First-principles data

Si(100)-(2×1), with one Cl on each dimer atom, etch step (*Si)2(*SiCl)Si• + IF5(g) → (*Si)2(*SiCl)SiF + IF4(g) (the dangling bond taking F from IF5), 1.18 nm² cell | rev-vdW-DF2//r²SCAN+rVV10 (remark: r2SCAN+rVV10 missed its lab check on barriers; semilocal DFT tends to lower or remove radicals' barriers) | activation barrier (from the adsorbed state) -0.11 eV | transition-state energy (relative to the separated reactants) -0.34 eV
hydroxylated α-cristobalite SiO2(101) with 4.9 single silanols per nm², reaction O-SiMe2(NMe2)* + H2O → O-SiMe(NMe2)(OH)* + CH4 (co-reactant's ligand exchange; following O-H* + SiMe2(NMe2)2 → O-SiMe2(NMe2)* + HNMe2; the grafted Si is bonded to one O of the surface), lateral cell area of 1.63 nm² | ωB97M-V//r²SCAN+rVV10 (remark: r2SCAN+rVV10 missed its lab check on barriers; a higher saddle may lie on the way) | activation barrier (from the adsorbed state) 2.44 eV | transition-state energy (relative to the separated reactants) 1.75 eV | reverse barrier (from the adsorbed products) 3.03 eV